Simulation summary

formula & case & functional & remark & signed height from the midplane of the layer, positive above [angstrom] \\
\hline
one Pb atom on a free-standing trigonal-prismatic (1H) WS2 monolayer missing two adjacent S atoms from its upper face & landing site when arriving from above & r²SCAN+rVV10 & this method missed its lab check & 2.45 \\
one Cs atom on substrate-free monolayer 1H-MoSe2 with an isolated O_Se point defect in the top Se sublayer & landing site when arriving from above & r²SCAN+rVV10 & this method missed its lab check & 3.86 \\
single Cd atom on freestanding 1T-ZrS2 monolayer with one S vacancy in the top S layer & landing site when arriving from above & r²SCAN+rVV10 & this method missed its lab check & 1.98 \\